Simulation summary

According to HSE06 hybrid DFT, a (101)-oriented La2O2Pd surface (space group I4/mmm, tetragonal) (film 11.3 angstroms in thickness) (remark: doubtful: it includes the strain energy of another functional's geometry) has a surface energy γ of 0.59 J m-2.
Experiment gives Ni (Fm-3m) a mean surface energy of 2.28 J/m² (solid-vapor surface). According to DFT (PBEsol), the (111) surface of Ni (nickel) (film 12.0 angstroms in thickness) has a surface energy γ of 2.30 J m-2.
At the r2SCAN meta-GGA level, the (001) surface of NaCdAs (space group Pnma) (4.0 Å film) shows a surface energy γ of 0.45 J m-2.
According to rev-vdW-DF2, the (10-11) surface of Ir3Sn4 (space group R-3m) (3.6 Å film) (remark: doubtful: it includes the strain energy of another functional's geometry) has a surface energy γ of 1.14 J m-2.
At the r2SCAN meta-GGA level, a (110)-oriented Al5CoCu2Ni2 surface (space group P4mm, tetragonal) (film 4.1 angstroms in thickness) shows a surface energy γ of 1.59 J m-2.
At the EAM (force field) level, the (101) surface of Ti5Co4Cu (space group P4/mmm) (11.5 Å film) shows a surface energy γ of 1.89 J m-2.
At the BLYP level, a (110)-oriented Heusler CuNi2Sb surface (film 4.2 angstroms in thickness) shows a surface energy γ of 0.69 J m-2.
According to DFT-LDA, a (110)-oriented Ni4Pt surface (space group I4/m, tetragonal) (film 4.0 angstroms in thickness) (remark: doubtful: it includes the strain energy of another functional's geometry) has a surface energy γ of 2.82 J m-2.
According to r2SCAN+D3(BJ), a (100)-oriented Cu2InSn surface (space group Pmmn, orthorhombic) (film 8.1 angstroms in thickness) has a surface energy γ of 1.24 J m-2.
At the HISS+SOC level, the (010) surface of Ag2SiTe3 (space group Cc) (13.3 Å film) (remark: doubtful: it includes the strain energy of another functional's geometry) shows a surface energy γ of 0.35 J m-2.
According to DFT (PBEsol), a (10-10)-oriented Au3Co2Hf3 surface (space group P-62m, hexagonal) (film 18.0 angstroms in thickness) has a surface energy γ of 2.47 J m-2.
At the WC level, a (110)-oriented Ni2W surface (space group Immm, orthorhombic) (film 6.4 angstroms in thickness) (remark: doubtful: it includes the strain energy of another functional's geometry) shows a surface energy γ of 2.91 J m-2.
According to DFT (PBEsol), a (010)-oriented Pb7S5Se2 surface (space group P-1, triclinic) (film 8.5 angstroms in thickness) has a surface energy γ of 0.48 J m-2.
At the DFT (PBEsol) level, a (010)-oriented MnP-type iridium monosilicide surface (space group Pnma, orthorhombic) (film 9.7 angstroms in thickness) shows a surface energy γ of 2.16 J m-2.
According to DFT (PBEsol), the (10-10) surface of SrAu2Ga (space group P63/mmc) (11.7 Å film) has a surface energy γ of 1.11 J m-2.
According to DFT (PBEsol), a (110)-oriented AlMgNi2 surface (space group P4/mmm, tetragonal) (film 8.1 angstroms in thickness) has a surface energy γ of 1.59 J m-2.
At the DFT-LDA level, a (110)-oriented Ni4Ti surface (space group I4/m, tetragonal) (film 15.9 angstroms in thickness) (remark: doubtful: it includes the strain energy of another functional's geometry) shows a surface energy γ of 2.87 J m-2.
At the HSE06 hybrid DFT level, the (100) surface of ZrCo4Ge6 (space group I-42m) (9.2 Å film) (remark: doubtful: it includes the strain energy of another functional's geometry) shows a surface energy γ of 1.76 J m-2.
At the HSE06 hybrid DFT level, a (11-20)-oriented AlGaLaPd surface (space group R3m, rhombohedral) (film 8.5 angstroms in thickness) (remark: doubtful: it includes the strain energy of another functional's geometry) shows a surface energy γ of 1.26 J m-2.
At the r2SCAN+SOC level, a (110)-oriented CuPt3 surface (space group P4/mmm, tetragonal) (film 5.8 angstroms in thickness) (remark: doubtful: it includes the strain energy of another functional's geometry) shows a surface energy γ of 2.09 J m-2.
According to PET-OMat-S (machine-learned potential), a (100)-oriented Ni2P2Sc surface (space group I4/mmm, tetragonal) (film 5.6 angstroms in thickness) has a surface energy γ of 1.45 J m-2.
At the r2SCAN meta-GGA level, a (101)-oriented As2PdZr surface (space group P4/nmm, tetragonal) (film 14.2 angstroms in thickness) shows a surface energy γ of 1.17 J m-2.
According to PET-OMat-S (machine-learned potential), the (010) surface of In3Ga2As4Sb (space group Cm) (6.4 Å film) has a surface energy γ of 0.47 J m-2.
According to HSE06 hybrid DFT, a (110)-oriented GaOSc3 surface (space group Cmcm, orthorhombic) (film 12.7 angstroms in thickness) (remark: doubtful: it includes the strain energy of another functional's geometry) has a surface energy γ of 1.41 J m-2.
According to rev-vdW-DF2, the (100) surface of YPdAs (space group Pnma) (13.9 Å film) (remark: doubtful: it includes the strain energy of another functional's geometry) has a surface energy γ of 1.60 J m-2.
At the vdW-DF2 level, a (110)-oriented AuPdPt4 surface (space group P4/mmm, tetragonal) (film 7.9 angstroms in thickness) (remark: doubtful: it includes the strain energy of another functional's geometry) shows a surface energy γ of 1.07 J m-2.
At the r2SCAN+rVV10 level, a (100)-oriented Co5FeNi2 surface (space group I4/mmm, tetragonal) (film 5.2 angstroms in thickness) (remark: doubtful: it includes the strain energy of another functional's geometry) shows a surface energy γ of 2.76 J m-2.
At the SevenNet-0 (machine-learned potential) level, a (110)-oriented Se4V5 surface (space group I4/m, tetragonal) (film 13.0 angstroms in thickness) shows a surface energy γ of 0.24 J m-2.
According to SevenNet-0 (machine-learned potential), a (11-20)-oriented La2O3Y surface (space group P-3m1, trigonal) (film 10.5 angstroms in thickness) has a surface energy γ of 0.92 J m-2.
According to HSE12s, a (110)-oriented Pt4RhV5 surface (space group P4/mmm, tetragonal) (film 7.6 angstroms in thickness) (remark: doubtful: it includes the strain energy of another functional's geometry) has a surface energy γ of 2.89 J m-2.
According to r2SCAN meta-GGA, a (001)-oriented Al6CuRh5 surface (space group Immm, orthorhombic) (film 12.8 angstroms in thickness) has a surface energy γ of 1.73 J m-2.
According to r2SCAN+D3(BJ), a (100)-oriented Na2RbSe4Ta surface (space group I-42m, tetragonal) (film 15.1 angstroms in thickness) has a surface energy γ of 0.31 J m-2.